Crystal	Symmetry	Case	Functional	Remark	Result
diffusion of oxygen along a Σ7 (321)[-111] symmetrical tilt grain boundary in face-centered cubic copper	-	-	r2SCAN	this method missed its lab check	activation energy including any defect formation (along [-111]) 0.57 eV; activation energy including any defect formation (along [1-45]) 0.57 eV; activation energy in the easiest direction minus the bulk's -0.02 eV; activation energy in the easiest direction minus the bulk's, plus the segregation energy -0.93 eV
aqueous Al-O scission with OH⁻ as the etching species (AlF2(H2O)-OAl(OH)2(H2O) cluster for Al2O3)	-	3 further explicit waters, etchant at 1 mol/L, hydrolysis	r²SCAN-D4/SMD//B3LYP-D4	this method missed its lab check; the change with temperature is unreliable; the metal has fewer neighbors than in many solids, so may react far more easily than its film; the metal may hold too few waters; ωB97M-V's barriers on metals are below measured ones; forms with a further bridge, which can be much lower, were left out	log10 of the Eyring rate per bond in s⁻¹ (80 °C, 1 mol/L of etchant) 9.8
amorphous Ga2O3	-	O atom (bonded to 3 Ga; 3.37 Å from the defect) at an O vacancy holding one H (charge -1; as H on metal; the missing O was bonded to 3 Ga; nearest metals Ga at 1.7 Å, Ga at 1.7 Å, Ga at 2.0 Å, Ga at 3.3 Å and Ga at 3.3 Å)	LAK on r²SCAN geometries	such values missed their lab check; a learned potential made the glass; metals trap two of the electrons	quadrupole coupling C_Q of ¹⁷O 5.79 MHz
missing O atom with N added, near the boundary of amorphous SiO2 on amorphous InGaZnO4	-	5.6 Å into the amorphous SiO2 from interface 1	HSE06	one site in one model; this method missed its lab check	isotropic N-14 hyperfine coupling of the atom with the most spin (charge state 0) 24.5 MHz
gas-phase dissociation LaCl3(NMe3)⁺ (in loosely held pieces) → LaCl3⁺ + NMe3	-	-	ωB97M-V//ωB97X-D3(BJ)	not checked against measurements	dissociation energy at 0 K 3.07 eV
ceria (CeO2)	-	Hf_Ce center	DD-RSH-CAM	-	lowest stable charge 0.00 e
Si2CN4 (silicon carbodiimide nitride)	Aea2	Ga_C center, with the pure elements as reservoirs	rev-vdW-DF2 with HSE06 band edges	not converged with the cell's size; not checked against measurements	formation energy with Fermi level in mid gap 2.38 eV; most stable charge with Fermi level in mid gap -1 e
a-InZnO (In:Zn = 2:1)	-	In atom (bonded to 5 O at 2.09 to 2.25 Å), defect-free, quenched sample 6	r2SCAN	such values missed their lab check, which had only other elements; a learned potential made the glass	quadrupole coupling C_Q of ¹¹⁵In -219 MHz; field-gradient asymmetry η 0.78
Si	Fd-3m	interstitial Ru at the Frank partial of interstitial type, Burgers vector 1/3⟨111⟩, line along ⟨110⟩, fault plane (111), core structure: 5/7 ring, with every atom fourfold, one defect per 15.4 Å of line	r2SCAN	-	distance from Ru to its nearest atom (at the core, charge 0) 2.32 Å; Löwdin charge of Ru (at the core, charge 0) 0.10 e; distance of its best site from the core's centre (charge 0) 1.7 Å; excess Voronoi volume of its best site in the clean core (charge 0) 0.9 %
amorphous InGaZnO_x (In/Ga/Zn molar ratio 1/2/1)	-	O atom (bonded to 2 Ga and 1 Zn at 1.84 to 1.99 Å), defect-free, quenched sample 7	HSE06 on r²SCAN geometries	such values missed their lab check; a learned potential made the glass	quadrupole coupling C_Q of ¹⁷O 5.79 MHz
SiF3-CH2SiH3 Si-C bond oxidation by aqueous H2SO5, cluster model of SiC or SiCO	-	3 further explicit waters, etchant at 1 mol/L, its parts already together, multistep oxidation	ωB97M-V/SMD//B3LYP-D4	this method missed its lab check; probably too high, as this functional overestimates saddles with a long O-O bond	Gibbs energy of the second transition state relative to the separated reactants (C-O forms, Si-C breaks, O-O breaks and H transfer, 25 °C) 148.5 kJ/mol
Mg-W co-doped wurtzite GaN with 12.5% Mg and 4.17% W on the cation sites	-	stress-free, one quasi-random Ga40Mg6W2N48 cell, uniform polarization reversal through the layered hexagonal structure	LDA	the same calculation in r2SCAN+rVV10 missed its lab check; real films switch at far lower fields	intrinsic coercive field from the path's steepest slope (forward) 29.8 MV/cm; intrinsic coercive field from the path's steepest slope (backward) 30.1 MV/cm